Computed values

Task: estimate the r²SCAN with semicore states result for an In atom (bonded to 5 O at 2.03 to 2.24 Å) in a-InGaZnO (In:Ga:Zn = 5:1:3) (quenched sample no. 6, free of defects) (remark: such values missed their lab check, which had only other elements; a learned potential made the glass).
Answer: C_Q(¹¹⁵In) -346 MHz

Task: estimate the r²SCAN with semicore states result for an In atom (bonded to 6 O at 2.05 to 2.37 Å) in a-InGaZnO (In:Ga:Zn = 2:3:1) (quenched sample no. 6, free of defects) (remark: such values missed their lab check, which had only other elements; a learned potential made the glass).
Answer: C_Q(¹¹⁵In) -312 MHz

Q: What does HSE06 on r²SCAN geometries give for an In atom (bonded to 4 O and 1 H; to 5 O without the defect; 2.03 Å from the defect) at an O vacancy holding one H (charge +1; as H on metal; the missing O was bonded to 3 In and 1 Zn; nearest metals In at 2.1 Å, Zn at 2.4 Å, In at 2.6 Å, In at 2.7 Å and In at 3.0 Å) in amorphous In-Zn-O with In:Zn = 2:1 (remark: such values missed their lab check, which had only other elements; a learned potential made the glass; includes a lasting rearrangement of the glass)?
A: The C_Q(¹¹⁵In) is -174 MHz.

Q: What does r²SCAN give for an In atom (bonded to 5 O; 2.47 Å from the defect) at an O vacancy (charge +2; the missing O was bonded to 2 In, 1 Ga and 1 Zn; nearest metals Ga at 1.6 Å, Zn at 1.9 Å, In at 2.5 Å, In at 2.7 Å and In at 3.3 Å) in a-InGaZnO (In:Ga:Zn = 2:1:2) (remark: such values missed their lab check, which had only other elements; a learned potential made the glass; includes a lasting rearrangement of the glass)?
A: The C_Q(¹¹⁵In) is 136 MHz and the asymmetry ηQ of the quadrupole coupling tensor is 0.71.

Task: estimate the HSE06 on r²SCAN geometries result for an In atom (bonded to 5 O; 2.98 Å from the defect) at interstitial H (charge +1; as a hydroxyl; nearest metals Zn at 2.4 Å, Zn at 2.4 Å, In at 2.6 Å, Ga at 2.7 Å and In at 2.9 Å) in amorphous In-Ga-Zn oxide (In:Ga:Zn = 5:1:6) (remark: such values missed their lab check, which had only other elements; a learned potential made the glass).
Answer: C_Q(¹¹⁵In) 211 MHz

Task: estimate the r²SCAN result for an In atom (bonded to 6 O; 3.55 Å from the defect) at interstitial H (charge -1; as a hydroxyl; nearest metals Zn at 2.5 Å, Zn at 2.5 Å, Ga at 2.6 Å, Ga at 2.6 Å and Ga at 2.9 Å) in a-InGaZnO (In:Ga:Zn = 1:2:1) (remark: such values missed their lab check, which had only other elements; a learned potential made the glass; metals trap two of the electrons, and in HSE06 such forms are almost never as stable as charge +1; includes a lasting rearrangement of the glass).
Answer: C_Q(¹¹⁵In) -126 MHz and asymmetry ηQ of the quadrupole coupling tensor 0.83

Task: estimate the LAK on r²SCAN geometries result for an In atom (bonded to 5 O; 3.36 Å from the defect) at interstitial H (charge +1; as a hydroxyl; nearest metals Ga at 2.4 Å, Zn at 2.5 Å, In at 2.6 Å, In at 3.1 Å and Zn at 3.1 Å) in InGaZnO4 (amorphous, quench rate = 3 K/ps) (remark: such values missed their lab check, which had only other elements; a learned potential made the glass).
Answer: C_Q(¹¹⁵In) 211 MHz

Task: estimate the r²SCAN result for an In atom (bonded to 5 O and 2 H; to 6 O without the defect; 1.86 Å from the defect) at an O vacancy holding two H (charge 0; as two H on metals; the missing O was bonded to 3 In and 1 Ga; nearest metals In at 2.1 Å, Ga at 2.2 Å, In at 2.3 Å, In at 2.4 Å and In at 3.3 Å) in amorphous In-Ga-O with In:Ga = 3:1 (remark: such values missed their lab check, which had only other elements; a learned potential made the glass; the sign means little, as η is near 1).
Answer: C_Q(¹¹⁵In) -111 MHz and asymmetry ηQ of the quadrupole coupling tensor 0.96

Task: estimate the r²SCAN result for an In atom (bonded to 5 O and 1 H; to 6 O without the defect; 2.08 Å from the defect) at an O vacancy holding one H (charge +1; as H on metal; the missing O was bonded to 2 In and 2 Zn; nearest metals Zn at 1.9 Å, In at 2.1 Å, Zn at 2.6 Å, In at 3.0 Å and In at 3.6 Å) in amorphous In-Zn-O with In:Zn = 1:1 (remark: such values missed their lab check, which had only other elements; a learned potential made the glass).
Answer: C_Q(¹¹⁵In) 195 MHz and asymmetry ηQ of the quadrupole coupling tensor 0.57

Q: What does r²SCAN give for an In atom (bonded to 5 O and 1 H; to 6 O without the defect; 2.16 Å from the defect) at an O vacancy holding one H (charge +1; as H on metal; the missing O was bonded to 2 In and 1 Ga; nearest metals Ga at 1.8 Å, In at 2.2 Å, In at 2.3 Å, In at 3.6 Å and Ga at 3.7 Å) in a-InGaZnO (In:Ga:Zn = 3:2:1) (remark: such values missed their lab check, which had only other elements; a learned potential made the glass)?
A: The C_Q(¹¹⁵In) is -229 MHz and the asymmetry ηQ of the quadrupole coupling tensor is 0.30.

Task: estimate the r²SCAN result for an In atom (bonded to 5 O and 1 H; to 6 O without the defect; 2.01 Å from the defect) at an O vacancy holding one H (charge -1; as H on metal; the missing O was bonded to 2 In and 2 Ga; nearest metals Ga at 1.9 Å, In at 2.1 Å, In at 2.2 Å, Ga at 2.3 Å and Ga at 3.6 Å) in amorphous In-Ga-O with In:Ga = 1:1 (remark: such values missed their lab check, which had only other elements; a learned potential made the glass; metals trap two of the electrons, and in HSE06 such forms are almost never as stable as charge +1).
Answer: C_Q(¹¹⁵In) -189 MHz and asymmetry ηQ of the quadrupole coupling tensor 0.82

Task: estimate the r²SCAN result for an In atom (with a share of the trapped electrons; neighbours O at 2.19, 2.23, 2.25 and 2.26 Å; nearest metal Ga at 2.61 Å; 1.61 Å from the defect) at an O vacancy (charge 0; the missing O was bonded to 1 In and 2 Ga; nearest metals In at 1.6 Å, Ga at 1.7 Å, Ga at 2.2 Å, Zn at 3.4 Å and Zn at 3.5 Å) in a-InGaZnO (In:Ga:Zn = 2:1:1) (remark: such values missed their lab check, which had only other elements; a learned potential made the glass).
Answer: C_Q(¹¹⁵In) 242 MHz and asymmetry ηQ of the quadrupole coupling tensor 0.72

Q: What does LAK on r²SCAN geometries give for an In atom (bonded to 6 O at 2.07 to 2.57 Å) in amorphous In2O3 (quenched sample no. 6, free of defects) (remark: such values missed their lab check, which had only other elements; a learned potential made the glass)?
A: The C_Q(¹¹⁵In) is -171 MHz.

Task: estimate the r²SCAN with semicore states result for an In atom (bonded to 5 O at 2.03 to 2.31 Å) in amorphous In-Ga oxide (In:Ga = 1:2) (defect-free, quenched sample 8) (remark: such values missed their lab check, which had only other elements; a learned potential made the glass; the sign means little, as η is near 1).
Answer: C_Q(¹¹⁵In) 213 MHz

Task: estimate the LAK on r²SCAN geometries result for an In atom (bonded to 5 O; 3.93 Å from the defect) at an O vacancy (charge +2; the missing O was bonded to 3 Ga; nearest metals Ga at 2.4 Å, Ga at 2.7 Å, Ga at 2.9 Å, Ga at 3.3 Å and Ga at 3.5 Å) in a-InGaZnO (In:Ga:Zn = 1:4:1) (remark: such values missed their lab check, which had only other elements; a learned potential made the glass).
Answer: C_Q(¹¹⁵In) 111 MHz

Q: What does r²SCAN with semicore states give for an In atom (bonded to 6 O at 2.12 to 2.39 Å) in a-InGaZnO (In:Ga:Zn = 1:1:2) (quenched sample no. 8, free of defects) (remark: such values missed their lab check, which had only other elements; a learned potential made the glass)?
A: The C_Q(¹¹⁵In) is 199 MHz.